| crystal | space group | method | result |
|---|---|---|---|
| rhombohedral Na3Ce3InS8 | No. 166 | r2SCAN+rVV10 | principal EFG component Vzz at the Na site -0.18 ×10²¹ V/m²; η of the EFG at Na 0.98; magnitude of the Na quadrupole coupling constant 0.464 MHz; highest ν_NQR(Na) 0.267 MHz; principal EFG component Vzz at the In site 0.13 ×10²¹ V/m²; η of the EFG at In 0.27 |
| tetragonal YScInGa | No. 99 | r²SCAN | principal EFG component Vzz at the In site -0.98 ×10²¹ V/m²; η of the EFG at In 0.00; magnitude of the In quadrupole coupling constant 18.2 MHz; highest ν_NQR(In) 3.04 MHz; principal EFG component Vzz at the Ga site -0.07 ×10²¹ V/m²; η of the EFG at Ga 0.00 |
| RbAcHgO3 | P21/m | r²SCAN | principal EFG component Vzz at the Rb site -5.90 ×10²¹ V/m²; η of the EFG at Rb 0.74; magnitude of the Rb quadrupole coupling constant 19.0 MHz; highest ν_NQR(Rb) 10.3 MHz; principal EFG component Vzz at the Ac site 32.6 ×10²¹ V/m²; η of the EFG at Ac 0.44 |
| monoclinic FrBi(CO3)2 | No. 15 | r²SCAN | principal EFG component Vzz at the Fr site -11.8 ×10²¹ V/m²; η of the EFG at Fr 0.16; principal EFG component Vzz at the Bi site 27.9 ×10²¹ V/m²; η of the EFG at Bi 0.42; magnitude of the Bi quadrupole coupling constant 285 MHz; highest ν_NQR(Bi) 46.7 MHz |
| orthorhombic La5RhSn2 | No. 55 | r²SCAN | principal EFG component Vzz at the Rh site 22.1 ×10²¹ V/m²; η of the EFG at Rh 0.07; principal EFG component Vzz at the Sn site 4.89 ×10²¹ V/m²; η of the EFG at Sn 0.32 |
| orthorhombic Ca2Ni3B6 | No. 65 | r²SCAN | principal EFG component Vzz at the Ca site 1.60 ×10²¹ V/m²; η of the EFG at Ca 0.55; magnitude of the Ca quadrupole coupling constant 1.58 MHz; highest ν_NQR(Ca) 0.327 MHz |
| tetragonal Rb2Cd2InCl7 | No. 139 | r2SCAN+rVV10 | principal EFG component Vzz at the In site 0.177 ×10²¹ V/m²; η of the EFG at In 0.00; magnitude of the In quadrupole coupling constant 3.30 MHz; highest ν_NQR(In) 0.549 MHz |
| orthorhombic KNa3In9 | No. 64 | r²SCAN | principal EFG component Vzz at the K site 1.67 ×10²¹ V/m²; η of the EFG at K 0.29; magnitude of the K quadrupole coupling constant 2.44 MHz; highest ν_NQR(K) 1.24 MHz |